Simulation summary

formula  symmetry  functional  formation energy from the elements [eV per atom]
Ba2AgAu  No. 38  r2SCAN  -0.52
SmPdCu4  No. 160  BEEF-vdW  -0.31